According to r2SCAN+U, CuNiO2 (C2/m) has a bulk modulus of 178 GPa.
According to hybrid DFT (HSE06), the potassium palladium sulfide K2Pd3S4 (Fddd, no. 70) has a calculated least direct gap of 2.30 eV and a calculated band gap with spin-orbit coupling of 2.19 eV.